Calculated properties

crystal; symmetry; system; method; remark; change in relaxed ideal work of fracture per Pb atom (energy at the new surface minus that in the bulk, negative if embrittling) [eV]; relative change in relaxed work of separation with respect to the pure crystal [%]
Al; Fm-3m; cleavage through a sheet of Pb on Al sites in the (111) plane, 3.63 Pb per nm² or 1 per 4 primitive cells of the plane, neutral cell, cut between atomic planes 2.30 Å apart; RPBE on rescaled r2SCAN geometries; the same calculation in r2SCAN missed its lab check; -1.93; -71.3